Computed values

amorphous Al70Si30 oxynitride with 50% N
functional: r²SCAN+rVV10
remark: a learned potential made the glass
harmonic specific heat at 500 K: 0.993 J/(g K)
harmonic specific heat at 600 K: 1.05 J/(g K)

amorphous germanium-silicon-selenium (40 at.% Ge, 27 at.% Si and 33 at.% Se)
functional: r²SCAN+rVV10
remark: a learned potential made the glass
harmonic specific heat at 100 K: 0.226 J/(g K)
harmonic specific heat at 150 K: 0.288 J/(g K)
harmonic specific heat at 200 K: 0.324 J/(g K)
harmonic specific heat at 250 K: 0.346 J/(g K)
harmonic specific heat at room temperature: 0.360 J/(g K)
harmonic specific heat at 400 K: 0.375 J/(g K)